Calculations on Ni4Pt4SrBa3 [Pmm2] with DFT (r2SCAN) yield an average bond length from Ba to its 16 closest atoms of 3.251 Å.